First-principles data

ordered Sc0.25Ga0.5Al0.25N [P2/m] / MACE-MPA-0 (machine-learned potential) / θD from elastic constants 656.1 K
Lu2GeSiO7 [Cm] / MACE-MPA-0 (machine-learned potential) / θD from elastic constants 435.3 K
SrMgO4 [P21/c] / MACE-MPA-0 (machine-learned potential) / θD from elastic constants 441.1 K
ordered Mg0.25Cd0.5Zn0.25Se [I-4] / PBEsol / θD from elastic constants 212.2 K